Simulation summary

[DD-r2SCANH with spin-orbit coupling] Sn2(BO3)Cl [P321, trigonal]: theoretical VBM–CBM gap = 4.40 eV